compound & symmetry & case & method & remark & result \\
\hline
Ti2NbSnS8 & P2/m & on the lattice of Hf2NbSnS8 & HSE06+D3(BJ) & - & N(E) within ~0.4 eV of E$_F$ 0.246 states/eV per atom \\
trigonal NbZr$_2$Hf$_2$S$_{10}$ & P3m1 & +1% biaxial strain in (0001), no Poisson relaxation & rev-vdW-DF2 & - & N(E) within ~0.4 eV of E$_F$ 0.219 states/eV per atom; E$_{strained}$ − E$_{unstrained}$ 2.225 meV/atom; mean in-plane stress σ$_∥$ (positive = tensile) 1.604 GPa \\
orthorhombic U$_4$B$_3$C$_5$ & Pmm2 & - & SG4 & - & N(E) within ~0.4 eV of E$_F$ 1.141 states/eV per atom \\
orthorhombic RhFeCaP$_2$ & F222 & atomic ordering with I$\bar{4}$m2 symmetry & PBEsol & doubtful: it relaxed to a cell whose proportions differ from the given one's by over 8% & N(E) within ~0.4 eV of E$_F$ 0.535 states/eV per atom \\
Hf6SiGe5 & C2 & - & MS2 & - & N(E) within ~0.4 eV of E$_F$ 0.334 states/eV per atom \\
triclinic Ir$_{12}$PtNi & P$\bar{1}$ & keeping the NiPtCu$_{12}$ lattice & PBEsol & - & N(E) within ~0.4 eV of E$_F$ 0.781 states/eV per atom \\
tetragonal InAl$_3$Zn$_4$Rh$_4$Ir$_4$ & P$\bar{4}$2m & - & optPBE-vdW & doubtful & N(E) within ~0.4 eV of E$_F$ 0.325 states/eV per atom \\
tetragonal CrMo$_4$Si$_3$ & I4/mcm & - & r2SCAN & - & N(E) within ~0.4 eV of E$_F$ 0.655 states/eV per atom \\
orthorhombic CoHfGe & Pnma & under biaxial strain of +1.5% in the (010) plane & r2SCAN & - & N(E) within ~0.4 eV of E$_F$ 0.649 states/eV per atom; E$_{strained}$ − E$_{unstrained}$ 5.484 meV/atom; mean in-plane stress σ$_∥$ (positive = tensile) 3.990 GPa \\
trigonal Al$_5$Mo & P321 & - & PBEsol & - & N(E) within ~0.4 eV of E$_F$ 0.235 states/eV per atom \\
monoclinic Y$_6$AsP$_4$Bi & C2/m & uniaxial strain ε = +1.6% along [001] & LDA & - & N(E) within ~0.4 eV of E$_F$ 0.159 states/eV per atom \\
LiAg2F4 & Fd-3m & - & r2SCAN & - & N(E) within ~0.4 eV of E$_F$ 1.415 states/eV per atom \\
cubic Cu$_7$LaO$_{12}$ & Im$\bar{3}$ & - & mBEEF & - & N(E) within ~0.4 eV of E$_F$ 0.379 states/eV per atom \\
monoclinic NbB$_2$F$_8$ & C2/m & keeping the VB$_2$F$_8$ lattice & rev-vdW-DF2 & - & N(E) within ~0.4 eV of E$_F$ 0.743 states/eV per atom \\
tetragonal Pd$_9$FeTi$_2$ & P4/mmm & sheared by +3% between the [001] and [100] axes & PBEsol & - & N(E) within ~0.4 eV of E$_F$ 0.624 states/eV per atom; spin polarization near E$_F$ -26.61 %; maximum local spin moment 3.418 μB; E$_{strained}$ − E$_{unstrained}$ 5.016 meV/atom; shear stress σ$_s$ 3.727 GPa \\
orthorhombic NiGe$_2$ & Cmce & - & MGGAC & - & N(E) within ~0.4 eV of E$_F$ 0.352 states/eV per atom \\
triclinic Nb$_2$Ta$_2$GeP$_7$ & P1 & - & TASK & - & N(E) within ~0.4 eV of E$_F$ 0.288 states/eV per atom \\
triclinic Sb$_6$SeS$_5$ & P1 & under 1 GPa pressure & rev-vdW-DF2 & - & N(E) within ~0.4 eV of E$_F$ 0.187 states/eV per atom \\
rhombohedral Cr$_2$Ti$_2$HfN$_5$ & R3m & R3m chemical order, 20% hetero-pairs & r2SCAN & - & N(E) within ~0.4 eV of E$_F$ 0.285 states/eV per atom; spin polarization near E$_F$ -7.37 %; maximum local spin moment 2.517 μB; energy per atom referenced to the R$\bar{3}$m atomic arrangement 5.518 meV/atom \\
1T'-MoTe$_2$ & - & sheared by +2.25% between the [001] and [010] axes & r2SCAN+D3(BJ) & - & N(E) within ~0.4 eV of E$_F$ 0.304 states/eV per atom; E$_{strained}$ − E$_{unstrained}$ 1.011 meV/atom; shear stress σ$_s$ 0.559 GPa \\
trigonal Al$_4$Ga$_2$N$_3$As$_3$ & P3m1 & - & LDA & - & N(E) within ~0.4 eV of E$_F$ 0.109 states/eV per atom \\
tetragonal Fe$_2$TeS$_6$ & P4$_2$/mnm & under 10 GPa pressure & PBEsol & - & N(E) within ~0.4 eV of E$_F$ 0.644 states/eV per atom; spin polarization near E$_F$ -10.96 %; maximum local spin moment 0.992 μB \\
trigonal W$_3$TaS$_7$Te & P3m1 & - & LDA & - & N(E) within ~0.4 eV of E$_F$ 0.203 states/eV per atom \\
orthorhombic CoCu$_2$S$_3$ & Pmmn & uniaxial strain ε = -0.5% along [001] & PBEsol & - & N(E) within ~0.4 eV of E$_F$ 0.662 states/eV per atom; E$_{strained}$ − E$_{unstrained}$ 0.022 meV/atom; uniaxial stress σ (positive in tension) -0.149 GPa \\